Simulation summary

clinopyroxene MgGeO3(001) (10.2 Å thick film) was studied in PET-MAD-S 1.6 (machine-learned potential), where its γ_surf equals 1.26 J m-2.

Within PBE, ZrHf2C3(10-10) (P-3m1) (8.6 Å thick film) is found to have a γ_surf of 3.85 J m-2.

The (010) surface of YIn2N3 (Immm) (4.8 Å film) was studied in PBE+rVV10L (remark: doubtful: it includes the strain energy of another functional's geometry), where its γ_surf equals 0.95 J m-2.

Within PBE, ordered AlP0.5Sb0.5(11-20) (R3m) (12.4 Å thick film) is found to have a γ_surf of 0.52 J m-2.

Within SevenNet-l3i5 (machine-learned potential), the (11-20) surface of KCaCO3F (P-6m2) (10.3 Å film) is found to have a γ_surf of 0.42 J m-2.

Within PBEsol, rutile VO2(100) (P42/mnm) (9.1 Å thick film) is found to have a γ_surf of 0.70 J m-2.

Within PET-OMat-S (machine-learned potential), NiCoCaAs2(100) (I-4m2) (4.0 Å thick film) is found to have a γ_surf of 0.74 J m-2.

Within PET-OMat-S (machine-learned potential), InNiPdSb(100) (Pmn21) (7.3 Å thick film) is found to have a γ_surf of 0.89 J m-2.

Within WC, ordered Sb2Se1.5Te1.5(010) (C2/m) (8.3 Å thick film) (remark: doubtful: it includes the strain energy of another functional's geometry) is found to have a γ_surf of 0.50 J m-2.

Within PBEsol, Ta2BP(11-20) (R-3m) (5.0 Å thick film) is found to have a γ_surf of 2.73 J m-2.

Within LDA, α-ZrSi(001) (Pnma) (7.9 Å thick film) (remark: doubtful: it includes the strain energy of another functional's geometry) is found to have a γ_surf of 2.61 J m-2.

Within PET-OMat-S (machine-learned potential), Ga3InC3(11-20) (P-6m2) (6.9 Å thick film) is found to have a γ_surf of 1.24 J m-2.

Cd2AsCl(11-20) (R3m) (8.8 Å thick film) was studied in PBE (remark: doubtful: it includes the strain energy of another functional's geometry), where its γ_surf equals 0.10 J m-2.

Experimentally, Ag (Fm-3m) has a mean surface energy of 1.14 J/m². Within SCC-DFTB (tight binding), the (10-10) surface of 4H-Ag (P63/mmc) (4.9 Å film) (remark: doubtful) is found to have a γ_surf of 1.02 J m-2.

Within PBEsol, the (001) surface of Pd3B (Pnma) (4.8 Å film) is found to have a γ_surf of 1.64 J m-2.

Al2Ga2GeO8(001) (C2/m) (22.9 Å thick film) was studied in r2SCAN, where its γ_surf equals 1.61 J m-2.

Within PBEsol, FeCo(100) (Cmmm) (5.6 Å thick film) is found to have a γ_surf of 2.89 J m-2.

Within PBEsol, ordered Ta0.5Nb0.5C(010) (R-3m) (7.9 Å thick film) is found to have a γ_surf of 3.58 J m-2.

Within r2SCAN, orthorhombic Ag2SO4(010) (Fddd) (14.2 Å thick film) is found to have a γ_surf of 0.38 J m-2.

Within LDA, D022-Ga3Ti(100) (I4/mmm) (7.5 Å thick film) (remark: doubtful: it includes the strain energy of another functional's geometry) is found to have a γ_surf of 1.84 J m-2.

Within PBE, ZrS2(001) (P21/c) (6.2 Å thick film) (remark: doubtful: it includes the strain energy of another functional's geometry) is found to have a γ_surf of 0.58 J m-2.

The (11-20) surface of Li3AgPCl (R3m) (14.2 Å film) was studied in PBEsol, where its γ_surf equals -0.63 J m-2.

Within Stillinger-Weber (force field), zincblende HgSe(110) (19.9 Å thick film) is found to have a γ_surf of 0.53 J m-2.

Within PBEsol, the (100) surface of TaAsP (C2/m) (8.0 Å film) is found to have a γ_surf of 1.63 J m-2.

AlGaInAs3(10-10) (P63mc) (7.1 Å thick film) was studied in r2SCAN, where its γ_surf equals 0.57 J m-2.

Within LDA, the (10-11) surface of trigonal Te (P3221) (14.8 Å film) is found to have a γ_surf of 0.42 J m-2.

WC-type WN(11-20) (5.7 Å thick film) was studied in PBE, where its γ_surf equals 1.66 J m-2.

CoCu2O3(100) (Pmmn) (5.7 Å thick film) was studied in LDA+U (remark: not the ground state; doubtful: it includes the strain energy of another functional's geometry), where its γ_surf equals 1.84 J m-2.

CrMo3N4(11-20) (P-6m2) (4.2 Å thick film) was studied in PBEsol (remark: doubtful), where its γ_surf equals 2.63 J m-2.

AlN(10-10) (13.5 Å thick film) was studied in PBEsol, where its γ_surf equals 2.32 J m-2.

ordered Cd0.5Zn0.5Te(010) (Cm) (11.1 Å thick film) was studied in PBE (remark: doubtful: it includes the strain energy of another functional's geometry), where its γ_surf equals 0.21 J m-2.

Within PBEsol, the (010) surface of WMo2 (C2/m) (8.9 Å film) is found to have a γ_surf of 3.30 J m-2.